HSE06 ΔSCF on r2SCAN geometries predicts that an In atom (neighbours O at 2.08, 2.15, 2.19, 2.24 and 2.30 Å; nearest metal Zn at 3.08 Å; 2.65 Å from the defect) at interstitial H (charge +1; as a hydroxyl; nearest metals Zn at 2.4 Å, In at 2.6 Å, In at 2.7 Å, Zn at 2.9 Å and Zn at 3.0 Å) in amorphous InGaZnO4 quenched at 3 K/ps (remark: not checked against measurements; a learned potential made the glass; without the cell's charged background, about 0.2 eV higher per unit of positive charge) has a ΔBE(In 3d) relative to the In mean in the defect-free film of 0.52 eV.